First-principles data

Formula; Symmetry; Case; Functional; Remark; Result
ReFePt2; Pmmm; -; GGA-PBE; not the ground state; "N(E) within ~0.4 eV of E_F 1.041 states/eV per atom; highest spin moment of any atom 2.779 Bohr magnetons"
IrCS4; P21/c; +1.5% [100] uniaxial strain; GGA-PBEsol; -; "N(E) within ~0.4 eV of E_F 0.140 states/eV per atom; E_strained − E_unstrained 1.472 meV/atom; uniaxial stress σ (positive in tension) 1.884 GPa"
Li6In5Ga; P3m1; -; GGA-PBE; -; N(E) within ~0.4 eV of E_F 0.192 states/eV per atom
TiMo2ReTe8; P-6m2; at a pressure of 4 GPa; LDA; -; N(E) within ~0.4 eV of E_F 0.473 states/eV per atom
Hf3Ta3C4Ge2; P3m1; -; rev-vdW-DF2; -; N(E) within ~0.4 eV of E_F 0.512 states/eV per atom
LiSr3IrO6; R-3c; (0001) plane strained biaxially by +0.5%; GGA-PBEsol; -; "N(E) within ~0.4 eV of E_F 0.401 states/eV per atom; spin polarisation near the Fermi level -47.74 %; highest spin moment of any atom 1.069 Bohr magnetons; E_strained − E_unstrained 0.381 meV/atom; average in-plane stress (σ_xx + σ_yy)/2 (tensile > 0) 1.159 GPa"
Li2Fe2PAs; P4mm; collinear AFM, moments changing sign from one (100) plane to the next; GGA-PBEsol; -; "N(E) within ~0.4 eV of E_F 0.556 states/eV per atom; highest spin moment of any atom 0.001 Bohr magnetons"
CuSeS; Pca21; +3% biaxial strain in the (001) plane; GGA-PBE; -; "N(E) within ~0.4 eV of E_F 0.582 states/eV per atom; E_strained − E_unstrained 8.261 meV/atom; average in-plane stress (σ_xx + σ_yy)/2 (tensile > 0) 2.037 GPa"